{"compound": "lacunar spinel GeV4S8(210)", "system": "S (out of VS) termination above S (out of 3 S), V, 2 S (out of 3 S), V (out of VS) and Ge", "method": "DFT (r2SCAN)", "E_surf [J/m²]": 0.50}
{"compound": "clinopyroxene MgGeO3", "system": "O vacancy (V_{O}), 8f (0.12, 0.26, 0.12), growth conditions giving the lowest defect formation energy", "method": "r²SCAN with HSE06 band edges", "remark": "further charges may be stable", "formation energy in the +2 charge state with the Fermi level at the valence band maximum [eV]": -2.56, "formation energy in the +1 charge state with the Fermi level at the valence band maximum [eV]": -0.79, "formation energy in the 0 charge state with the Fermi level at the valence band maximum [eV]": 0.85}
{"compound": "Si", "system": "F–Pt complex (F_{i}–Pt_{Si})", "method": "hybrid DFT (HSE06)", "defect magnetic moment μ in the q = +1 state [μB]": 0, "defect magnetic moment μ in the q = 0 state [μB]": 1, "defect magnetic moment μ in the q = -1 state [μB]": 0}
{"compound": "monoclinic Ba6Sr2Mg", "space_group": "No. 12", "method": "DFT (r2SCAN)", "total magnetic moment per atom [Bohr magnetons per atom]": 0.00}
{"compound": "Cd(CH4N2S)2(SCN)2·2H2O", "space_group": "P-1", "system": "N vacancy, site 2i at 0.31 0.15 0.08", "method": "r²SCAN+rVV10 with HSE06 band edges", "zero-phonon line for hole capture in charge state 0 [eV]": 2.41, "lattice relaxation energy for hole capture by the 0 charge state [eV]": 0.87, "average phonon energy for hole capture in charge state 0 [meV]": 98, "classical barrier height E_b for nonradiative h⁺ capture at q = 0 [eV]": 0.67, "emission peak energy for radiative hole capture in charge state 0 [eV]": 1.53, "full width at half maximum of the emission band at 300 K for hole capture at charge 0 [eV]": 0.71}
{"compound": "orpiment (As2S3)", "space_group": "P21/c", "system": "Cl on S's site, site 4e at 0.06 0.71 0.12", "method": "hybrid DFT (HSE06)", "(+1/0) charge transition level above the VBM [eV]": 1.47, "(+1/0) charge transition level below the CBM [eV]": 1.26, "(0/-1) charge transition level above the VBM [eV]": 2.28, "(0/-1) charge transition level below the CBM [eV]": 0.44}
{"compound": "orthorhombic ordered CdTe0.75Se0.25", "space_group": "No. 25", "system": "Te self-interstitial (Te_{i})", "method": "r²SCAN+rVV10 with HSE06 band edges", "(+2/+1) charge transition level above the VBM [eV]": 0.08, "(+2/+1) charge transition level below the CBM [eV]": 1.31, "(+1/0) charge transition level above the VBM [eV]": 0.17, "(+1/0) charge transition level below the CBM [eV]": 1.23}
{"compound": "rhombohedral TiTe2", "space_group": "No. 166", "method": "r²SCAN+rVV10", "layer exfoliation energy [meV/Å^2]": 19.8, "energy per atom required to isolate a layer from the bulk [meV/atom]": 81, "exfoliation energy E_exf referenced to a more stable stacking sequence [meV/Å^2]": 22.5, "monolayer density of states at the Fermi level [per eV per atom]": 0.44, "work function W of the 2D sheet [eV]": 4.96}
{"compound": "tetragonal AgIn2AsS2", "space_group": "No. 119", "system": "Ag-on-In antisite defect (Ag_{In}), under the most favorable growth conditions for the defect", "method": "r²SCAN+rVV10 with HSE06 band edges", "remark": "further charges may be stable", "formation energy in the -1 charge state with the Fermi level at the valence band maximum [eV]": 2.02, "formation energy in the -2 charge state with the Fermi level at the valence band maximum [eV]": 2.90}
{"compound": "monoclinic ZrO2", "space_group": "P21/c", "system": "Ga on Zr's site next to Hf on Zr's site", "method": "DFT (r2SCAN)", "remark": "the host may rearrange around Ga_Zr–Hf_Zr(+1)", "(+1/0) charge transition level above the VBM [eV]": -0.06}
{"compound": "Mg2ZnTe3", "space_group": "Cc", "system": "Zn on Te's site, site 4a at 0.38 0.08 0.14", "method": "hybrid DFT (HSE06)", "(+2/+1) charge transition level above the VBM [eV]": 1.24, "(+2/+1) charge transition level below the CBM [eV]": 1.68, "(+1/0) charge transition level above the VBM [eV]": 1.35, "(+1/0) charge transition level below the CBM [eV]": 1.58, "(0/-1) charge transition level above the VBM [eV]": 2.15, "(0/-1) charge transition level below the CBM [eV]": 0.78}
{"compound": "chalcopyrite ZnGeP2", "space_group": "I-42d", "system": "Zn vacancy, in the growth that favours it most", "method": "r²SCAN with HSE06 band edges", "remark": "further charges may be stable", "defect formation energy with E_F halfway between the VBM and CBM [eV]": 1.40}
{"compound": "ZnAs2", "space_group": "P43212", "system": "As vacancy, site 8b at 0.0 0.98 0.87", "method": "hybrid DFT (HSE06)", "(+1/0) charge transition level above the VBM [eV]": 0.61, "(+1/0) charge transition level below the CBM [eV]": 1.12, "(0/-1) charge transition level above the VBM [eV]": 0.99, "(0/-1) charge transition level below the CBM [eV]": 0.74}
{"compound": "monoclinic Ga2O3", "system": "Ge–Al complex (Ge_{Ga}–Al_{Ga})", "method": "hybrid DFT (HSE06)", "defect magnetic moment μ in the q = +1 state [μB]": 0}
{"compound": "monoclinic AgSnO(PO4)", "space_group": "No. 15", "system": "O self-interstitial (O_{i})", "method": "r²SCAN with HSE06 band edges", "remark": "further charges may be stable", "(-1/-2) charge transition level above the VBM [eV]": 2.15, "(-1/-2) charge transition level below the CBM [eV]": 1.04}
{"compound": "tetragonal Mg4In2N(001)", "space_group": "No. 141", "system": "In termination above Mg", "method": "DFT (r2SCAN)", "work function [eV]": 4.03}